DFT results

* Fe5Ni3 (Cmmm), (221) surface: r2SCAN (remark: on (221), with the saddle 0.01 eV below the gas) dissociative adsorption barrier of gas-phase H2O (r2SCAN) 0.00 eV
* Bi2InNa3 (#14), (2 1 -1) face: r2SCAN (remark: on (21−1)) dissociative adsorption barrier of gas-phase H2O (r2SCAN) 0.00 eV
* Hf3Ge2 (#127), (0 0 1) face: r2SCAN (remark: on the Hf side of (001), with the saddle 1.11 eV below the gas) dissociative adsorption barrier of gas-phase H2O (r2SCAN) 0.00 eV
* LiZnGe (P-6m2), (0001) surface: r2SCAN (remark: on the Li side of (0001), with the saddle 0.02 eV below the gas) dissociative adsorption barrier of gas-phase H2O (r2SCAN) 0.00 eV